* initially bare Si(111), with adatoms and rest atoms (2×2), then modified (added H: 1.3 per nm²), recoil ejection of SiH from the surface, kick along the outward normal to the group SiH as a whole, which has 3 Si-Si bonds to the surface and whose Si lies 1.49 Å below the highest atom, 1.54 nm² cell at 0 K, one trajectory after a recoil of 9.114 eV: r2SCAN molecular dynamics z(7.05 fs) − z(0) for SiH 0.54 angstrom, z(14.73 fs) − z(0) for SiH 1.06 angstrom, z(23.81 fs) − z(0) for SiH 1.55 angstrom, z(35.09 fs) − z(0) for SiH 2.02 angstrom, z(50.49 fs) − z(0) for SiH 2.54 angstrom, z(70.29 fs) − z(0) for SiH 3.04 angstrom